compound & space group & case & method & remark & log10 of the vacancies per host atom needed to trap half of the O (100 °C) & log10 of the vacancies per host atom needed to trap half of the O (400 °C) & log10 of the vacancies per host atom needed to trap half of the O (800 °C) \\
\hline
cubic VC & Fm-3m & oxygen trapped by the carbon vacancy & PBEsol on rescaled r2SCAN geometries & not checked against measurements; run without spin, though r2SCAN would give the crystal moments & -37.9 & -20.7 & -12.8 \\
trigonal W$_2$C & P-31m & oxygen trapped by the carbon vacancy, lowest-energy C site & RPBE on rescaled r2SCAN geometries & not checked against measurements; includes the vacancy's move to another kind of site & -10.3 & -5.9 & -3.9 \\
cubic NbC & Fm-3m & oxygen trapped by the carbon vacancy & r²SCAN & not checked against measurements & -60.4 & -33.0 & -20.2 \\
ZrB2 & P6/mmm & O trapped at a vacancy of B & r²SCAN & not checked against measurements & -42.5 & -23.8 & -15.1 \\
cubic NiSi$_2$ & Fm-3m & oxygen trapped by the silicon vacancy & r²SCAN & not checked against measurements & -3.9 & -2.4 & -1.7 \\
TiC & Fm-3m & O trapped at a vacancy of Ti & RPBE on rescaled r2SCAN geometries & not checked against measurements; the lone vacancy reconstructs, with host C displaced off the lattice sites & -45.2 & -24.9 & -15.5 \\